Task: estimate the PBEsol result for orthorhombic Hf$_6$ZrTaN$_8$ (Fmm2) (+3% biaxial strain in the (100) plane).
Answer: longest distance from N to its first shell of neighbours 2.344 Å and strain normal to the (100) plane -1.505 %

Task: estimate the PBE result for orthorhombic TaVN$_2$ (Pmm2) (-2% uniaxial strain along [100]).
Answer: longest distance from N to its first shell of neighbours 2.170 Å and mean transverse strain 0.316 %